Computed values

With DFT (r2SCAN), we obtain for a dilute As solute in PtGe2 in Pnnm an E_sol(As_Ge) of -0.22 eV, an enthalpy of solution of As substituting for Ge at the solubility limit of 0.17 eV and a ΔV per As-for-Ge substitution of 0.1 Å3. Calculations on a dilute As solute in NiGe2 in Fm-3m with DFT (r2SCAN) yield an E_sol(As_Ge) of 0.16 eV, an enthalpy of solution of As substituting for Ge at the solubility limit of 0.31 eV and a ΔV per As-for-Ge substitution of 2.0 Å3.